Simulation summary

hybrid DFT (HSE06) run on Mg on Ga's site with added H near the interface of Al2O3 on GaN(0001), 3.5 Å into the GaN from interface 1, the Ga face, (0001), of GaN against Al2O3 (remark: one site in one model; shallow levels aren't counted; its depth differs with its charge) finished: stable charge from the valence band maximum to the conduction band minimum of GaN = 0.00 e
HISS run on Si dangling bond (backed by three N) with the Si replaced by B, near the interface of Si3N4 on the polar faces of GaN, 1.0 Å inside the a-Si3N4 layer, measured from interface 2 with the N-face (000-1) of GaN (remark: one site in one model; shallow levels aren't counted) finished: stable charge from the valence band maximum to the conduction band minimum of GaN = 0.00 e